According to r2SCAN, MgNi2Zn2 in P4/mbm has a g(EF) of 0.33 per eV per atom.
At the r2SCAN level, Mg2In6Bi in C2/m shows an elastic constant C11 of 55.5 GPa, an elastic constant C12 of 40.7 GPa, an elastic constant C13 of 32.8 GPa, an elastic constant C22 of 45.0 GPa, an elastic constant C23 of 47.3 GPa and an elastic constant C33 of 46.7 GPa.
At the r2SCAN level, ZrRhCu2 in I4/mmm shows a Zr 4d partial density of states at the Fermi level per eV per Zr atom of 0.45, a Rh 4d partial density of states at the Fermi level per eV per Rh atom of 0.18 and a Cu 3d partial density of states at the Fermi level per eV per Cu atom of 0.084.
According to r2SCAN, MnHfGe in I4/mmm, no. 139 has a Hf 5d partial density of states at the Fermi level per eV per Hf atom of 0.66, a Mn 3d partial density of states at the Fermi level per eV per Mn atom of 0.90, a Ge 4s partial density of states at the Fermi level per eV per Ge atom of 0.017 and a Ge 4p partial density of states at the Fermi level per eV per Ge atom of 0.17.
At the r2SCAN+rVV10 level, K8I3BrCl4 in R-3m, no. 166 shows an electron effective mass m* of 0.41 mₑ.
At the r2SCAN level, PdRhYCa in P4mm, no. 99 shows an average volume of calcium atoms by Bader partitioning of 13.5 Å³, an average volume of yttrium atoms by Bader partitioning of 14.6 Å³, an average volume of rhodium atoms by Bader partitioning of 27.3 Å³ and an average volume of palladium atoms by Bader partitioning of 27.5 Å³.
According to r2SCAN, ZnCuF4 in C2/c, no. 15 has an elastic constant C44 of 30.3 GPa, an elastic constant C55 of 44.9 GPa, an elastic constant C66 of 18.0 GPa, an elastic constant C15 of -1.4 GPa, an elastic constant C25 of -5.4 GPa and an elastic constant C35 of 3.0 GPa.
At the r2SCAN+U+rVV10 level, TlGeVCl6 in P312, no. 149 shows a net magnetization of 0.22 μB per atom.
According to r2SCAN, Na2SiS3 in P21/c, no. 14 has a Si 3p electron count per atom (filled states) of 2.2, a S 3p electron count per atom (filled states) of 4.9 and a S 3p-band center vs. VBM (occupied states) of -1.67 eV.
According to r2SCAN+U, NaZnFe2P3O12 in P212121, no. 19 has a Zn quadrupolar coupling constant CQ (absolute value) of 10.8 MHz and a max. NQR freq. (Zn) of 3.13 MHz.
According to r2SCAN, TiPdZn in P4/nmm has a CIELAB lightness L* of 84, a CIE a* of 0.00, a CIELAB yellow-blue coordinate b* of 4 and a C* of 4.
At the r2SCAN level, Bi6ZnO16S2 in C2, no. 5 shows a cell volume per atom of 14.4 Å³ per atom.